Ir thermal ALD (CpIr(CH2CHCHCH2)/purge/H2/purge) on Ir(211), doses: 10 Pa for 2 s then 100 Pa for 10 s, with 5 s purges; a mean-field microkinetic model on RPBE//rev-vdW-DF2 (worse than guessing on published processes) (remark: this model missed its lab check; every site acts as a step edge in the model; the precursor already loosens a ligand as it lands; the model has no sink for the precursor's carbon, so any that stays limits growth); lower limit of the ALD temperature window (scanned from 50 to 400 °C) 125 °C